With r2SCAN, we obtain for BiTiHfAs (P-6m2) a quadrupole coupling size (Ti) of 6.93 MHz, a highest NQR line (Ti) of 1.49 MHz, a field gradient Vzz (As) of 1.45 ×10²¹ V/m², a field gradient's asymmetry (As) of 0.00, a quadrupole coupling size (As) of 10.9 MHz and a highest NQR line (As) of 5.45 MHz.

With r2SCAN+rVV10, we obtain for V2NiSe4 (P-3m1) a quadrupole coupling size (V) of 5.70 MHz and a highest NQR line (V) of 1.22 MHz.

Calculations on Ti3FeBaNa2KSi4O18 (P1) with r2SCAN+U yield a quadrupole coupling size (Ba) of 32.0 MHz, a highest NQR line (Ba) of 16.9 MHz, a field gradient Vzz (Fe) of 6.33 ×10²¹ V/m² and a field gradient's asymmetry (Fe) of 0.53.

Calculations on GaInZnTi (Pmmm) with r2SCAN yield a quadrupole coupling size (Zn) of 12.6 MHz, a highest NQR line (Zn) of 3.73 MHz, a field gradient Vzz (In) of 11.7 ×10²¹ V/m², a field gradient's asymmetry (In) of 0.40, a quadrupole coupling size (In) of 218 MHz and a highest NQR line (In) of 35.9 MHz.

Calculations on TiCu2Li2S4 (I-42m) with r2SCAN yield a quadrupole coupling size (Cu) of 6.70 MHz, a highest NQR line (Cu) of 3.45 MHz, a field gradient Vzz (Ti) of 1.36 ×10²¹ V/m², a field gradient's asymmetry (Ti) of 0.00, a quadrupole coupling size (Ti) of 8.13 MHz and a highest NQR line (Ti) of 1.74 MHz.

Calculations on LiGeNbO5 (Pnma) with r2SCAN yield a quadrupole coupling size (Ge) of 12.5 MHz, a highest NQR line (Ge) of 2.08 MHz, a field gradient Vzz (Nb) of 4.41 ×10²¹ V/m², a field gradient's asymmetry (Nb) of 0.31, a quadrupole coupling size (Nb) of 34.1 MHz and a highest NQR line (Nb) of 5.64 MHz.

With r2SCAN+rVV10, we obtain for CaK3Cs3Br8 (R-3m) a quadrupole coupling size (K) of 1.38 MHz, a highest NQR line (K) of 0.704 MHz, a field gradient Vzz (Ca) of 0.28 ×10²¹ V/m², a field gradient's asymmetry (Ca) of 0.00, a quadrupole coupling size (Ca) of 0.279 MHz and a highest NQR line (Ca) of 0.060 MHz.

Calculations on Al3NiMg (P21/m) with r2SCAN yield a quadrupole coupling size (Ni) of 5.12 MHz and a highest NQR line (Ni) of 2.73 MHz.

Calculations on ULi2K2Te4 (C2/m) with r2SCAN+rVV10 yield a quadrupole coupling size (Li) of 0.023 MHz and a highest NQR line (Li) of 0.012 MHz.

Calculations on AgCa2Ba (Immm) with r2SCAN yield a quadrupole coupling size (Ca) of 1.49 MHz, a highest NQR line (Ca) of 0.316 MHz, a field gradient Vzz (Ag) of -2.19 ×10²¹ V/m² and a field gradient's asymmetry (Ag) of 0.03.

With r2SCAN+U, we obtain for Cs2RbVF6 (R-3m) a quadrupole coupling size (Rb) of 0.924 MHz, a highest NQR line (Rb) of 0.462 MHz, a field gradient Vzz (V) of 8.56 ×10²¹ V/m², a field gradient's asymmetry (V) of 0.00, a quadrupole coupling size (V) of 10.8 MHz and a highest NQR line (V) of 2.31 MHz.

Calculations on Sr2GeS8O28 (P21/c) with r2SCAN yield a quadrupole coupling size (Ge) of 17.0 MHz and a highest NQR line (Ge) of 2.71 MHz.